Calculated properties

gaseous LuBr3, name: lutetium tribromide by binary-encounter-Bethe (BEB) theory on Hartree-Fock orbitals with an ωB97M-V threshold (remark: not checked against measurements; Hartree-Fock's electronic state may differ from DFT's) → total electron-impact ionization cross section at 100 eV 14.3 Å², total electron-impact ionization cross section at 200 eV 11.1 Å², total electron-impact ionization cross section at 500 eV 6.59 Å², total electron-impact ionization cross section at 1000 eV 4.12 Å²
gaseous GeF4(PMe3), name: tetrafluoro(trimethylphosphine)germanium by binary-encounter-Bethe (BEB) theory on Hartree-Fock orbitals with an ωB97M-V threshold (remark: not checked against measurements) → total electron-impact ionization cross section at 100 eV 16.5 Å², total electron-impact ionization cross section at 200 eV 14.1 Å², total electron-impact ionization cross section at 500 eV 8.80 Å², total electron-impact ionization cross section at 1000 eV 5.47 Å²
gaseous GeF(OH), name: fluoro(hydroxo)germanium by binary-encounter-Bethe (BEB) theory on Hartree-Fock orbitals with an ωB97M-V threshold (remark: not checked against measurements) → total electron-impact ionization cross section at 100 eV 5.49 Å², total electron-impact ionization cross section at 200 eV 4.66 Å², total electron-impact ionization cross section at 500 eV 2.90 Å², total electron-impact ionization cross section at 1000 eV 1.80 Å²
gaseous HfMeCl3, name: trichloro(methyl)hafnium by binary-encounter-Bethe (BEB) theory on Hartree-Fock orbitals with an ωB97M-V threshold (remark: not checked against measurements; Hartree-Fock's electronic state may differ from DFT's) → total electron-impact ionization cross section at 100 eV 14.9 Å², total electron-impact ionization cross section at 200 eV 11.7 Å², total electron-impact ionization cross section at 500 eV 6.77 Å², total electron-impact ionization cross section at 1000 eV 4.08 Å²
gaseous Mo(vinyl)F5, name: pentafluoro(vinyl)molybdenum by binary-encounter-Bethe (BEB) theory on Hartree-Fock orbitals with an ωB97M-V threshold (remark: not checked against measurements; Hartree-Fock's electronic state may differ from DFT's) → total electron-impact ionization cross section at 100 eV 11.9 Å², total electron-impact ionization cross section at 200 eV 10.9 Å², total electron-impact ionization cross section at 500 eV 7.11 Å², total electron-impact ionization cross section at 1000 eV 4.52 Å²
gaseous SiF3(OEt), name: ethoxytrifluorosilane by binary-encounter-Bethe (BEB) theory on Hartree-Fock orbitals with an ωB97M-V threshold (remark: not checked against measurements) → total electron-impact ionization cross section at 100 eV 10.8 Å², total electron-impact ionization cross section at 200 eV 9.54 Å², total electron-impact ionization cross section at 500 eV 6.09 Å², total electron-impact ionization cross section at 1000 eV 3.82 Å²
gaseous InF3(PMe3), name: trifluoro(trimethylphosphine)indium by binary-encounter-Bethe (BEB) theory on Hartree-Fock orbitals with an ωB97M-V threshold (remark: not checked against measurements) → total electron-impact ionization cross section at 100 eV 16.7 Å², total electron-impact ionization cross section at 200 eV 14.4 Å², total electron-impact ionization cross section at 500 eV 9.05 Å², total electron-impact ionization cross section at 1000 eV 5.66 Å²
gaseous n-C3F7OCF=CF2, name: perfluoro(propyl vinyl ether) by binary-encounter-Bethe (BEB) theory on Hartree-Fock orbitals with an ωB97M-V threshold (remark: not checked against measurements) → total electron-impact ionization cross section at 100 eV 16.3 Å², total electron-impact ionization cross section at 200 eV 15.6 Å², total electron-impact ionization cross section at 500 eV 10.6 Å², total electron-impact ionization cross section at 1000 eV 6.81 Å²